r2SCAN predicts that FeYSi₃ in No. 107 has a shear strain at the peak stress of 30 % and an ideal shear strength of the (001) planes along a of 12.69 GPa.